DFT results

compound  space group  method  remark  top optical phonon [cm-1]
orthorhombic Th4N2Sb2SO  No. 21  MACE-MPA-0 (machine-learned potential)  without LO-TO splitting  465
trigonal TaNbInB  No. 164  r²SCAN  without LO-TO splitting  696